Calculated properties

[TASK on r2SCAN geometries] Si₃Ge (P-4m2) with a substitutional Mg concentration of 7.5×10²⁰/cm³ (6.25% of Ge lattice sites), long-range-ordered alloy, regularly spaced neutral dopants, constrained to the pristine r2SCAN cell, no SO coupling (remark: not checked against measurements; its carriers are neither clearly free nor bound): ΔEC on doping (host-core aligned) = 0.122 eV, Bloch spectral weight of the CB edge = 89 %, Mg character at the bottom of the conduction band = 0.9 %
[TASK on r2SCAN geometries] diamond (space group Fd-3m) doped with 0.781 at.% substitutional gallium on carbon sites (1.4×10²¹ atoms/cm³), non-SOC calculation, ordered array of neutral impurities, host at its undoped r2SCAN lattice constants (remark: not checked against measurements; its carriers are neither clearly free nor bound): ΔEC on doping (host-core aligned) = 0.051 eV, Bloch spectral weight of the CB edge = 96 %, Ga character at the bottom of the conduction band = 1.2 %, conduction band edge spin splitting (minority minus majority) = 0.004 eV
[TASK on r2SCAN geometries] Ge-doped InAlP₂ (P4̅m2), 3.12% Ge_P, 6.8×10²⁰ cm⁻³, long-range-ordered alloy, regularly spaced neutral dopants, constrained to the pristine r2SCAN cell, no SO coupling (remark: not checked against measurements): ΔEC on doping (host-core aligned) = 0.017 eV, Bloch spectral weight of the CB edge = 99 %, Ge character at the bottom of the conduction band = 1.0 %, conduction band edge spin splitting (minority minus majority) = 0.014 eV
[TASK on r2SCAN+rVV10 geometries] hexagonal 2H-WS₂ (P63/mmc) with W sites 4.17% occupied by Sn (7.7×10²⁰ dopants/cm³), bulk layered host at its undoped r2SCAN+rVV10 lattice constants, regularly spaced neutral dopants, without spin-orbit effects (remark: not checked against measurements; its carriers are neither clearly free nor bound): ΔEC on doping (host-core aligned) = 0.020 eV, Bloch spectral weight of the CB edge = 90 %, Sn character at the bottom of the conduction band = 2.0 %
[DFT-r2SCAN] AlN:Te (P63mc, [Te] = 1.3×10²¹ cm⁻³, 2.78% of N sites), periodic array of neutral dopants, undoped r2SCAN lattice, site symmetry m, no SOC (remark: not checked against measurements): ΔEC on doping (host-core aligned) = -0.048 eV, Bloch spectral weight of the CB edge = 65 %, Te character at the bottom of the conduction band = 0.8 %, conduction band edge spin splitting (minority minus majority) = -0.119 eV
[TASK on r2SCAN+rVV10 geometries] hexagonal 2H-WSe₂ (P63/mmc) with W sites 4.17% occupied by Sn (6.7×10²⁰ dopants/cm³), bulk layered crystal, neutral periodic doping, lattice not relaxed after doping (undoped r2SCAN+rVV10), site symmetry -6m2, without SOC (remark: not checked against measurements; another form is close in energy, and other methods may prefer it): ΔEC on doping (host-core aligned) = 0.007 eV, Bloch spectral weight of the CB edge = 85 %, Sn character at the bottom of the conduction band = 1.9 %, conduction band edge spin splitting (minority minus majority) = 0.101 eV
[DFT-r2SCAN] AlP:Ge (F-43m, N_Ge = 3.8×10²⁰ cm⁻³, 1.56% of P sites), ordered neutral dopants, r2SCAN lattice parameters of the pristine host, site symmetry 3m, spin-orbit coupling neglected (remark: not checked against measurements; another form is close in energy, and other methods may prefer it): ΔEC on doping (host-core aligned) = 0.011 eV, Bloch spectral weight of the CB edge = 100 %, Ge character at the bottom of the conduction band = 0.6 %, conduction band edge spin splitting (minority minus majority) = 0.004 eV
[HSE06 on r2SCAN geometries] BP:Mg (F-43m, N_Mg = 6.7×10²⁰ cm⁻³, 1.56% of B sites), non-SOC calculation, ordered array of neutral impurities, host at its undoped r2SCAN lattice constants (remark: not checked against measurements; its carriers are neither clearly free nor bound): ΔEC on doping (host-core aligned) = 0.039 eV, Bloch spectral weight of the CB edge = 96 %, Mg character at the bottom of the conduction band = 0.4 %